Calculated properties

Task: estimate the transition-state theory on rev-vdW-DF2//r2SCAN+rVV10 (no better than guessing on published processes) result for the initial uptake of tricarbonyl(trimethylenemethane)ruthenium after the inhibitor trimethoxy(propyl)silane (100 Pa; a full layer wherever it stays) on bare Ru(0001) versus AlN(0001), with NH2 on three in four of the top Al atoms and NH3 on the rest (precursor at 10 Pa) (remark: this method missed its lab check on sticking probabilities; first steps on ideal surfaces, not a film's selectivity; this approach missed its lab check on selectivity; uptake on AlN may be too low; uptake on Ru(0001) may be too high).
Answer: log10 of the relative uptake rate on Ru(0001) versus AlN at 150 °C 10.6, log10 of the relative uptake rate on Ru(0001) versus AlN at 250 °C 8.3 and log10 of the relative uptake rate on Ru(0001) versus AlN at 350 °C 6.8